Simulation summary

Crystal	Case	Method	Remark	²⁹Si isotropic hf coupling (A_xx + A_yy + A_zz)/3 [MHz]	²⁹Si anisotropic hyperfine parameter b (with A∥ = a + 2b) [MHz]
Si-I	Co at an interstitial site complexed with substitutional Sn (Co_{i}–Sn_{Si}), charge +1, spin 1, about C2v symmetry, nucleus: Si with 4 Si at 2.35 to 2.39 Å and 1 Co at 2.76 Å, 2.76 Å from the atom with the most spin, mean of 4 alike	hybrid DFT (HSE06)	the isotropic part lacks core polarization	-7.78	-0.75